Calculated properties

Task: estimate the r2SCAN+D4 result for Cd2Mg3ZnS2Se4 in P1, triclinic.
Answer: hole mass (harmonic mean over directions) 0.463 m_e and energy of mixing from CdZn2SSe2 and CdMg2SSe2 in the Imm2 structure 4.804 meV/atom

Q: What does PBEsol+SOC give for MoRu3Co2 in P-6m2, hexagonal?
A: The net moment is 0.41 μB per atom.

Q: What does MVS give for NaCaAt3 in P6_3/mmc, hexagonal (P = 3 GPa)?
A: The computed smallest direct gap is 2.817 eV.

Q: What does PBEsol give for Mg2SnO4 in Pbam, orthorhombic?
A: The energy of formation is -2.35 eV per atom.

Task: estimate the WC result for AlB2-type MgB2 in P6/mmm, hexagonal (strained +4.5% in shear between [1-100] and [11-20]).
Answer: lowest optical phonon at the zone centre (negative if imaginary) 332.9 cm⁻¹

Q: What does HSE06 give for V3Mo in Fm-3m?
A: The density of states within about 0.2 eV of the Fermi level is 1.132 states/eV per atom and the mean Fermi velocity is 5.212 10⁵ m/s.

Task: estimate the PBEsol result for ScAlTa2O8 in Cmmm.
Answer: lowest optical phonon at the zone centre (negative if imaginary) 23.82 cm⁻¹, mean electronic relative permittivity 5.009, mean lattice thermal conductivity at 300 K 8.783 W/(m K), mean lattice thermal conductivity at 300 K with a single isotope of each element 8.785 W/(m K) and long-wavelength refractive index (mean over directions) 2.238

Q: What does vdW-DF3-opt1 give for InGa3Al2N6 in C222 (remark: doubtful: it includes the strain energy of another functional's geometry)?
A: The energy of formation is -0.83 eV per atom.

Q: What does PET-MAD-S 1.6 (machine-learned potential) give for SrPt3Ga2 in P6/mmm, hexagonal?
A: The shear modulus (Hill average) is 69.02 GPa, the Young's modulus (Hill average) is 175.8 GPa, the elastic constant C11 is 213.7 GPa, the elastic constant C12 is 74.06 GPa, the elastic constant C13 is 82.22 GPa and the elastic constant C33 is 268.1 GPa.

Task: estimate the HSE06 result for IrNiSn4 in P4/mmm, tetragonal (remark: without LO-TO splitting).
Answer: top optical phonon 189 cm⁻¹

Task: estimate the PBEsol result for ordered Sn0.2Si0.8C in R3m, rhombohedral.
Answer: mean electron mass 0.30 electron masses

Task: estimate the SCAN result for In3Al2As2Sb3 in R3m, rhombohedral (remark: doubtful: it includes the strain energy of another functional's geometry).
Answer: energy of formation -0.23 eV per atom

Task: estimate the WC result for ZrAl2 in P6/mmm, hexagonal.
Answer: density of states within about 0.2 eV of the Fermi level 0.399 states/eV per atom and mean Fermi velocity 6.199 10⁵ m/s

Q: What does vdW-DF3-opt1 give for Mg2CdZnSe4 in Pmm2?
A: The volume is 25.7 Å³ per atom.

Q: What does r²SCAN give for Sr3SSe2 in Immm, orthorhombic?
A: The static permittivity is 10.6.

Task: estimate the r²SCAN result for Ti3Mo2Ge3C8 in P3m1, trigonal (fixed Ti3Mo2Si3C8 cell) (remark: without LO-TO splitting).
Answer: top optical phonon 772 cm⁻¹